hexagonal Sb$_{2}$Si$_{3}$S$_{9}$ (P6$_{3}$/m, hexagonal) was studied in rev-vdW-DF2, where its volume equals 26 Å³ per atom.